ωB97X-D3(BJ) run on the gas-phase abstraction Ta(N(CH3)2)5 + OH → Ta(CH3NCH2)(N(CH3)2)4 + H2O finished: Hirshfeld atomic charge of tantalum in product 1 = 0.73 e, O–H internuclear separation for the new bond in the second-listed product = 0.96 Å, O-H Mayer BO (bond formed, product 2) = 1.00, Hirshfeld charge on O in the second product = -0.33 e